HSE06+D3(BJ) run on Al2S3 (space group C2/m) (remark: without LO-TO splitting) finished: highest optical phonon frequency at Γ = 561 cm^-1
rev-vdW-DF2+SOC run on TaNi2Si2 (space group I4/mmm) finished: mean density of states in a window of roughly ±0.2 eV centred on EF = 0.481 states/eV per atom